First-principles data

According to r²SCAN, Ag₁₆Ga₁₅AlSe₂₄S₈ (1-10) [P1] has a surface energy of 0.42 J/m2.
At the r²SCAN level, the (001) surface of Na7LiSr8Mn8H48 [Cm] (remark: may be polar) shows a surface energy of 0.40 J/m2.
According to r2SCAN+rVV10, YNbSi (001) [P4/nmm] has a surface energy of 1.12 J/m2.
At the r²SCAN level, cubic RuTe₂ (210) shows a surface energy of 1.13 J/m2.